{"compound": "Pt4SSeTe6", "space_group": "P3m1", "method": "LDA", "remark": "doubtful: it includes the strain energy of another functional's geometry", "formation energy per atom [eV atom⁻¹]": -0.04}
{"compound": "Ni4Tm3Ge4", "space_group": "Immm", "method": "PBE", "formation energy per atom [eV atom⁻¹]": -0.71}
{"compound": "Zr2Hf2C3N", "space_group": "R-3m", "method": "PET-OMat-S (machine-learned potential)", "formation energy per atom [eV atom⁻¹]": -1.22}
{"compound": "MoTiSnSe6", "space_group": "Cm", "method": "rev-vdW-DF2", "formation energy per atom [eV atom⁻¹]": -0.61}
{"compound": "ordered AuCl0.5Br0.5", "space_group": "Amm2", "method": "PBEsol", "formation energy per atom [eV atom⁻¹]": 0.08}
{"compound": "Ag5AsS4", "space_group": "Cmc21", "method": "MACE-MPA-0 (machine-learned potential)", "formation energy per atom [eV atom⁻¹]": -0.08}
{"compound": "ordered AlP0.4As0.4Sb0.2", "space_group": "I-4m2", "method": "PBEsol", "formation energy per atom [eV atom⁻¹]": -0.40}
{"compound": "MgCd2HgSe4", "space_group": "Cm", "method": "TPSS", "remark": "doubtful: it includes the strain energy of another functional's geometry", "formation energy per atom [eV atom⁻¹]": -0.67}